- RhCl3 adsorbed on Si-terminated MnP-type RhSi(011) (axes b < a < c) precovered with 12.6 Si per nm², 1.58 nm² cell: rev-vdW-DF2 (remark: the surface itself rearranges; the layer rearranges into a higher form than its reference, and a lower one may exist; it may split as it lands; the search may have missed a lower arrangement of the layer) shortest bond from adsorbate Rh to surface Si 2.24 Å, shortest bond from adsorbate Rh to surface Rh 3.02 Å, shortest bond from adsorbate Cl to surface Si 2.18 Å, longest Rh-Cl bond length within the adsorbate 2.73 Å